Calculated properties

amorphous SiO2 with a methylated surface, used as a model of SiOCH, having 2.8 Si-CH3 and 1.4 OH per square nanometer, reaction [C2H3O2]* + Ru(dmbd)(CO)3 → [C2H3O2]Ru(dmbd)(CO)2* + CO (Ru(dmbd)(CO)3 = tricarbonyl(2,3-dimethylbutadiene)ruthenium) at a full inhibitor layer of acetic acid (bound by AcOH + OH* → C2H3O2* + H2O; 0.7 per nm²), 1.45 nm² cell, gas at 10 Pa | transition-state theory on ωB97M-V//r2SCAN+rVV10 (remark: not checked against measurements; from a constrained structure, not a true saddle; one patch of a glass that a learned potential made; the slab may have a lower form; with estimated vibrations) | base-10 logarithm of the unimolecular rate constant from the adsorbed state in s⁻¹ at 250 °C -5.6